First-principles data

- Mo3Sb (space group Pm-3n): DFT-r2SCAN ΔH_f 0.11 eV/atom
- TmTa2Pt15Sn2 (space group P4/mmm): DFT-r2SCAN ΔH_f -0.70 eV/atom